DFT results

formula & space group & case & method & result & observed \\
\hline
RbLaF$_{4}$ & P4/mmm & - & AM05 & calculated smallest direct gap 6.478 eV & - \\
K2N3I & P4/mbm & - & PBEsol & calculated smallest direct gap 4.088 eV & - \\
zinc-blende BeSe & F-43m & +2.4% biaxial strain in the (111) plane & CAM-B3LYP & calculated smallest direct gap 7.960 eV; energy relative to the unstrained cell 9.894 meV/atom; mean in-plane stress, positive in tension 4.373 GPa & unstrained BeSe (zincblende, F-43m): smallest direct gap 5.5 eV (direct gap at zone centre) \\
MgZnCd$_{2}$Te$_{4}$ & Cm & -1.5% (010) biaxial strain & LDA & calculated smallest direct gap 1.190 eV & - \\
Sr$_{4}$GeTeI$_{2}$ & P2/m & uniaxial [100] strain of -1.5% & r²SCAN-L & calculated smallest direct gap 0.349 eV & - \\
strontium tellurate & P2/c & - & HSE06 & calculated smallest direct gap 3.578 eV & - \\
GaAl$_{3}$PAs$_{3}$ & P3m1 & - & MS2 & calculated smallest direct gap 1.740 eV & - \\
MgCdHg$_{2}$Se$_{4}$ & I$\bar{4}$2m & - & MS-B86bl & calculated smallest direct gap 0.493 eV & - \\
AgCd$_{2}$InS$_{4}$ & I$\bar{4}$2m & -4.5% equibiaxial strain in (001), other strain components zero & DD-r²SCANH & calculated smallest direct gap 2.340 eV & - \\
GaAl$_{2}$PAs$_{2}$ & P3m1 & pressure: 4 GPa & PBEsol & calculated smallest direct gap 1.607 eV & - \\
In$_{2}$Al$_{2}$P$_{3}$Sb & R3m & - & HISS & calculated smallest direct gap 1.613 eV & - \\
SrAuO2 & C2/m & - & DSH & calculated smallest direct gap 3.581 eV & - \\